Computed values

Compound	Theory	Remark	Result
single Cu adatom at an Ti-substituted B-type step of Cu(111), with every second edge atom replaced by Ti	transition-state theory on RPBE with PBEsol's prefactor	the same calculation in r2SCAN+rVV10 missed its lab check on barriers; the slab's magnetism may be an artefact; the added element's arrangement is assumed; only a scale, as the barrier is under 3 kT	per-path rate constant for adatom hopping on the terrace at 25 °C 3.4e+11 s⁻¹; per-path rate constant for adatom hopping on the terrace at 100 °C 4.9e+11 s⁻¹; per-path rate constant for adatom hopping on the terrace at 250 °C 7.4e+11 s⁻¹; per-path rate constant for adatom hopping on the terrace at 400 °C 9.3e+11 s⁻¹
single Rh adatom at an Sb-substituted A-type step of Rh(111), with every second edge atom replaced by Sb	transition-state theory on RPBE with PBEsol's prefactor	the same calculation in r2SCAN+rVV10 missed its lab check on barriers; the adatom is metastable, as it's lower once it enters or rearranges the surface; the added element's arrangement is assumed	per-path rate constant for adatom hopping on the terrace at 25 °C 8.6e+09 s⁻¹; per-path rate constant for adatom hopping on the terrace at 100 °C 2.5e+10 s⁻¹; per-path rate constant for adatom hopping on the terrace at 250 °C 8.6e+10 s⁻¹